Computed values

| Crystal | Space group | Method | Remark | Result |
|---|---|---|---|---|
| Sm3BiO3 | C2/m, monoclinic | DFT-HSE06 | 4f levels left out | calculated band gap 0.8 eV |
| BaNiHfS3 | P21/m, monoclinic | DFT-r2SCAN | - | quadrupole coupling size (Ni) 6.47 MHz; highest NQR line (Ni) 3.44 MHz; field gradient Vzz (Hf) -10.6 ×10²¹ V/m²; field gradient's asymmetry (Hf) 0.84; quadrupole coupling size (Hf) 865 MHz; highest NQR line (Hf) 171 MHz |